DFT results

| compound | system | method | d_Si-F (new bond, product) [angstrom] | d_N-H (new bond, product) [angstrom] |
|---|---|---|---|---|
| α-cristobalite SiO2(101) with 4.9 single silanols per nm² | etch step (*NH)2(*O)SiF + HF(g) + H2O(g) → (*NH)(*O)SiF2···*NH2 + H2O(g) (HF adding across the Si-N back bond, with H2O as the proton's relay; NH in place of two of the site's O neighbours), 1.63 nm² cell | r²SCAN+rVV10 | 1.67 | 1.02 |